DFT results

With optB88-vdW//rev-vdW-DF2, we obtain for NO adsorbed on the Ru(0001) surface precovered with 2.9 × 10^14 CH2CHCH2/cm² (surface cell area 1.02 nm²) (remark: the same calculation in rev-vdW-DF2 missed its lab check on clean surfaces) a binding energy to the surface (negative if bound) of -2.97 eV and a shift in adsorption energy vs. the clean surface (positive if weaker) of -0.17 eV.
Calculations on MoH2(EtCp)2 adsorbed on Mo(110) precovered with 1.7 (EtCp) per nm² (1.75 nm² cell) with optB88-vdW//rev-vdW-DF2 (remark: the same calculation in rev-vdW-DF2 missed its lab check on clean surfaces; an adsorbate's ring lies on the surface, and has nearly left its metal) yield a binding energy to the surface (negative if bound) of -3.89 eV.
With RPBE-D3//r2SCAN+rVV10, we obtain for W(NtBu)2(NMe2)2 adsorbed on bare GaN(10-10) (undissociated, 0.55 molecules/nm²) (remark: not checked against measurements) a ΔE_ads (negative means binding) of -3.67 eV.
With optB88-vdW//rev-vdW-DF2, we obtain for CH3CH2I* on Rh(111) bearing 2.5 pre-adsorbed N,N′-dimethylacetamidinate (Me-amd) ligands per nm² (1.57 nm² cell, Me-amd: N,N'-dimethylacetamidinate) (remark: the same calculation in rev-vdW-DF2 missed its lab check on clean surfaces) a binding energy to the surface (negative if bound) of -1.10 eV.